Simulation summary

According to DFT (r2SCAN), MnBaSbSe₄ [Pnnm] has a density of 4.60 g/cm³, an energy above competing phases of 54 meV/atom and a cohesive energy of 3.61 eV/atom.